Computed values

We ran LAK on r²SCAN geometries on Ce-doped In$_2$O$_3$ (Ia-3, 6.25% of In sites substituted, 1.9×10²¹ cm⁻³) (uncharged dopants in a regular array, each next to 6 oxygen atoms, r2SCAN lattice as before doping, point symmetry 2 at the dopant, SOC ignored) (remark: not checked against measurements; another form is close in energy, and other methods may prefer it; dopant states pin the Fermi level, so the carrier count is an estimate) and found that its Ce contribution to the conduction band minimum is 0.8 % and its spin splitting at the bottom of the conduction band (E$_{minority}$ − E$_{majority}$) is 0.004 eV.